First-principles data

rev-vdW-DF2 gives subsurface interstitial O under the Rh(110) surface (1.6 O atoms/nm², most stable site 2.15 to 4.3 Å deep) a perpendicular height of oxygen measured from the outermost atoms of the clean surface of -3.79 Å, an O–Rh nearest-neighbour distance of 1.91 Å and a q_Bader(O) of -0.81 e.

rev-vdW-DF2 predicts that O in place of one Al atom 4.7 Å below the Al-terminated θ-CuAl2(001) surface (O relaxes off the site) has a perpendicular height of oxygen measured from the outermost atoms of the clean surface of -6.09 Å, a Δr(O) relative to the lattice site of 1.92 Å, an O–Al nearest-neighbour distance of 1.82 Å, a q_Bader(O) of -1.73 e and a Δr_max (host atoms) of 0.18 Å.

rev-vdW-DF2 predicts that O in place of one Ru atom 1.3 Å below the Al-terminated RuAl(100) surface (O relaxes off the site) has a perpendicular height of oxygen measured from the outermost atoms of the clean surface of 0.75 Å, a Δr(O) relative to the lattice site of 2.05 Å, an O–Al nearest-neighbour distance of 1.85 Å, a q_Bader(O) of -1.73 e and a Δr_max (host atoms) of 0.41 Å.

rev-vdW-DF2 predicts that the transition state for diffusion of O into the Si-terminated C54-TiSi2(111) surface (axes a < b < c, the most weakly bound atom of an adsorbed layer of 4.4 O atoms/nm² (3 per cell), with the others left on the surface, between its most stable site up to 2.15 Å deep and that 2.15 to 4.3 Å deep) (remark: the clean surface is partly reconstructed) has a perpendicular height of oxygen measured from the outermost atoms of the clean surface of -3.21 Å, an O–Si nearest-neighbour distance of 1.70 Å, an O–Ti nearest-neighbour distance of 1.98 Å, a distance from O to its nearest O neighbor in the adlayer of 5.22 Å and a q_Bader(O) of -1.48 e.